* AsCSb2Zr4(11-20) slab in P-3m1, 9.0 Å thin film: HSE12s electronic DOS in a window of about ±0.2 eV centered on the Fermi energy 0.368 states/eV per atom
* Ti2RhC in R-3m: HSE06 electronic DOS in a window of about ±0.2 eV centered on the Fermi energy 0.469 states/eV per atom, avg. Fermi velocity vF 4.399 10⁵ m/s
* Fe2Pt2Ni5 in C2/m, (100) surface, 12.0 Å film: r2SCAN+rVV10 electronic DOS in a window of about ±0.2 eV centered on the Fermi energy 0.799 states/eV per atom, spin polarisation in the vicinity of the Fermi level -63.41 %, largest atomic spin magnetic moment 3.116 Bohr magnetons
* FeMn4Ni4Pt in P4mm: PBEsol electronic DOS in a window of about ±0.2 eV centered on the Fermi energy 0.898 states/eV per atom, spin polarisation in the vicinity of the Fermi level -22.64 %, largest atomic spin magnetic moment 3.440 Bohr magnetons
* LaCoNiAs2 in I-4m2, (100) surface, 8.1 Å film: HSE06 electronic DOS in a window of about ±0.2 eV centered on the Fermi energy 0.256 states/eV per atom, spin polarisation in the vicinity of the Fermi level 46.09 %, largest atomic spin magnetic moment 1.752 Bohr magnetons
* Zr6MoRh in I4/mmm, (100) surface, 11.6 Å film: HSE06 electronic DOS in a window of about ±0.2 eV centered on the Fermi energy 0.831 states/eV per atom
* GaIr2W in P4/mmm: MS-PBEl electronic DOS in a window of about ±0.2 eV centered on the Fermi energy 0.347 states/eV per atom, avg. Fermi velocity vF 6.937 10⁵ m/s
* F6PdSb(001) slab in Fm-3m, 4.2 Å thin film: r2SCAN+SOC electronic DOS in a window of about ±0.2 eV centered on the Fermi energy 0.628 states/eV per atom
* CsCl-type thorium monoselenide(110) slab, 5.1 Å thin film: PBEsol (remark: doubtful) electronic DOS in a window of about ±0.2 eV centered on the Fermi energy 1.427 states/eV per atom
* Zr2WGe2 in P4/mbm, (100) surface, 13.6 Å film: r2SCAN electronic DOS in a window of about ±0.2 eV centered on the Fermi energy 0.614 states/eV per atom
* HfTaSe2Te2 in P2/m, sheet, 3 layers: rVV10 electronic DOS in a window of about ±0.2 eV centered on the Fermi energy 0.488 states/eV per atom
* NaTiS2 (sodium titanium disulfide), thin (11-20)-oriented layer, roughly 10 Å in thickness, outermost Na sites occupied by K: r2SCAN electronic DOS in a window of about ±0.2 eV centered on the Fermi energy 0.369 states/eV per atom
* KMnTe2 in I-4m2: vdW-DF-C09 electronic DOS in a window of about ±0.2 eV centered on the Fermi energy 0.387 states/eV per atom, avg. Fermi velocity vF 4.157 10⁵ m/s, spin polarisation in the vicinity of the Fermi level 99.87 %, largest atomic spin magnetic moment 4.026 Bohr magnetons
* GaLaPd(10-10) slab in P-62m, 18.6 Å thin film: PBEsol electronic DOS in a window of about ±0.2 eV centered on the Fermi energy 0.712 states/eV per atom
* ZrIrPdAl in F-43m: r2SCAN+rVV10 electronic DOS in a window of about ±0.2 eV centered on the Fermi energy 0.529 states/eV per atom, avg. Fermi velocity vF 4.915 10⁵ m/s
* Mo5Ta4Ti in P4/mmm: optPBE-vdW electronic DOS in a window of about ±0.2 eV centered on the Fermi energy 0.882 states/eV per atom
* PtAu in Cmmm, (100) surface, 5.6 Å film: HSE06 (remark: doubtful) electronic DOS in a window of about ±0.2 eV centered on the Fermi energy 0.313 states/eV per atom
* AlSn2Ti5(100) slab in I4/mcm, 10.5 Å thin film: MGGAC electronic DOS in a window of about ±0.2 eV centered on the Fermi energy 1.265 states/eV per atom
* Al4CuPt(001) slab in C2/m, 14.1 Å thin film: HSE06 electronic DOS in a window of about ±0.2 eV centered on the Fermi energy 0.316 states/eV per atom
* TiAgAl2 in I-4m2, (100) surface, 7.8 Å film: r2SCAN+SOC electronic DOS in a window of about ±0.2 eV centered on the Fermi energy 0.917 states/eV per atom
* Mo5Pt4 in I4/mmm: r2SCAN+SOC electronic DOS in a window of about ±0.2 eV centered on the Fermi energy 0.772 states/eV per atom
* MgRuIrGe in F-43m, (110) surface, 8.5 Å film: r2SCAN electronic DOS in a window of about ±0.2 eV centered on the Fermi energy 0.622 states/eV per atom
* Cu3Au-type Ir3Nb(311) slab, 4.7 Å thin film: BLYP electronic DOS in a window of about ±0.2 eV centered on the Fermi energy 0.887 states/eV per atom
* Fe4Ge2Lu, thin (100)-oriented layer, roughly 10 Å in thickness, outermost Ge sites occupied by Pb: PBEsol electronic DOS in a window of about ±0.2 eV centered on the Fermi energy 0.807 states/eV per atom, spin polarisation in the vicinity of the Fermi level -8.69 %, largest atomic spin magnetic moment 2.163 Bohr magnetons
* Ag2InSr2(100) slab in P4/mbm, 8.1 Å thin film: PBEsol (remark: doubtful: this method may have relaxed the cell to another structure than the given one) electronic DOS in a window of about ±0.2 eV centered on the Fermi energy 0.549 states/eV per atom
* RhRuTiZn, thin (110)-oriented layer, roughly 9 Å in thickness, outermost Rh sites occupied by Ir: optPBE-vdW electronic DOS in a window of about ±0.2 eV centered on the Fermi energy 0.724 states/eV per atom
* Nb2In5 in P4/mbm, (100) surface, 5.0 Å film: rev-vdW-DF2 electronic DOS in a window of about ±0.2 eV centered on the Fermi energy 0.954 states/eV per atom
* Co3Cr in I4/mmm: r2SCAN electronic DOS in a window of about ±0.2 eV centered on the Fermi energy 0.974 states/eV per atom, avg. Fermi velocity vF 2.998 10⁵ m/s, spin polarisation in the vicinity of the Fermi level -16.41 %, largest atomic spin magnetic moment 1.623 Bohr magnetons
* Ba3Pd3Cu, (001) film, about 15 Å thick (on the ordered crystal's own axes): mBEEF electronic DOS in a window of about ±0.2 eV centered on the Fermi energy 0.303 states/eV per atom
* CIn2Y6(111) slab in Fm-3m, 11.2 Å thin film: r2SCAN+D3(BJ)-ATM+SOC electronic DOS in a window of about ±0.2 eV centered on the Fermi energy 0.646 states/eV per atom
* NiTe (nickel monotelluride) in I4/m, (100) facet, 4.5 Å thin film: PBEsol electronic DOS in a window of about ±0.2 eV centered on the Fermi energy 0.816 states/eV per atom
* W2P3 in C2/m, (100) surface, 10.4 Å film: HSE12s electronic DOS in a window of about ±0.2 eV centered on the Fermi energy 0.294 states/eV per atom